Computed values

Q: What does rev-vdW-DF2 give for the band of the Ge-H stretch of GeH bonded to Ge and two Si (one mode per cell) at the reacting site after the step GeH4(g) → GeH3* + H* (at the two atoms of one dimer (bare Ge and bare Ge)) on otherwise H-covered Si(001)-2×1 (2.4 nm² cell) (remark: the product may have lower forms)?
A: The harmonic normal-mode frequency is 1977 1/cm.